PBEsol gives Ag2Al5 in C2/m an average distance from the Al site to its 12 nearest neighbors of 2.846 Å.
PBEsol gives NiAgAl3 in No. 8 an average distance from the Al site to its 12 nearest neighbors of 2.806 Å.